| Crystal | Case | Method | Remark | ΔBE(I 3d5/2) vs. I bonded to Si in SiI<sub>4</sub>(g) (adsorbate-free surface work function Φ added) [eV] |
|---|---|---|---|---|
| CoSi<sub>2</sub>(111) (bare, Si-Co-Si termination) | I atom (in I2Si; bonded to Si) of reacted SiI4 (split into I2Si (on Co and Si) and 2 × I (on Co and Si)), adsorption density 0.91 nm⁻² | RPBE ΔSCF on r2SCAN+rVV10 geometries | not checked against measurements; other products may be lower | -1.59 |